Formula	Case	Method	Remark	net number of Si atoms deposited per unit area per cycle at 200 °C [atoms/nm²]	net number of Ti atoms deposited per unit area per cycle at 200 °C [atoms/nm²]
thermal ALD TiSi2 on an Si-terminated C49-TiSi2 (021) substrate (a < c < b axis convention), with a Ti(C6H6)2 dose followed in turn by Si2Cl6 and H2 doses	doses: 10 Pa for 2 s then 100 Pa for 10 s then 100 Pa for 10 s, with 5 s purges	a mean-field microkinetic model on r2SCAN+rVV10//rev-vdW-DF2 (worse than guessing on published processes)	this model missed its lab check; growth from the precursor alone may be false; the model has no sink for the precursor's carbon, so any that stays limits growth; no growth of TiSi2, with solid C favoured; that may be false, as this functional puts deposition too far uphill; the lack of growth may be false, as a ligand can't leave in the model	0.00	0.00